First-principles data

* Hf₂CuGa₃ (space group No. 156): r2SCAN, with independent particles extinction coefficient k of the film at 365 nm 2.54, film RI at 365 nm 3.35
* Ti5In2C3 (space group R-3m): DFT-r2SCAN enthalpy of formation -0.9 eV/atom
* Sc₄GaS₃ (space group No. 65), spin-orbit: if heavy: DFT-r2SCAN lowest principal value of ρ_e-ph at 300 K from r2SCAN with any correction for spin-orbit interaction 26.32 μΩ-cm, maximum-to-minimum directional resistivity ratio from r2SCAN with any spin-orbit coupling correction 1.41, electrical resistivity due to phonon scattering at 77 K in the Ziman approximation, using r2SCAN with any correction for spin-orbit interaction 3.48 μΩ-cm, d ln ρ_e-ph/dT at T = 300 K (r2SCAN, SOC-corrected where applicable) 0.385 % per K, τ_Drude(300 K) 11.0 fs, r2SCAN plasma frequency 3.76 eV
* CaDy₂S₄ (space group No. 122): DFT-HSE06 volume per atom 21 A^3/atom